Calculated properties

formula	case	method	remark	Bader charge of C (ground state) [e]	Bader charge of C (with the core hole, counting its charge) [e]	adsorbate's gain of Bader electrons with the core hole (which overstates the charge transfer)
amorphous SiO2 after drying, with 1.4 free OH/nm² and exposed, strained Si centers	C atom (in C2H4; bonded to 2 H and C, and to Si of the surface) of reacted C2H4 (inserted into a surface Si-O bond), coverage 0.69 per nm²	r2SCAN on r2SCAN+rVV10 geometries	one small patch, and a learned potential made the glass; the surface is metastable, as it has a lower form; other products may be lower	-0.69	-1.38	0.30